We ran r2SCAN meta-GGA on an ordered alloy with C substituting for 1 of 8 N atoms in aluminium nitride in P6_3mc, no. 186 (wurtzite structure, neutral Al8N7C cell of symmetry Cm, in tension along [0001], other stresses relaxed) (remark: the cell distorts with no load, and only one orientation of that was followed) and found that its separation of the aluminum–nitrogen neighbours most extended by the load at 0% applied tensile strain is 1.909 angstrom, its separation of the aluminum–nitrogen neighbours most extended by the load at 1% applied tensile strain is 1.917 angstrom, its separation of the aluminum–nitrogen neighbours most extended by the load at 2.5% applied tensile strain is 1.931 angstrom and its separation of the aluminum–nitrogen neighbours most extended by the load at 3.1% applied tensile strain is 1.937 angstrom.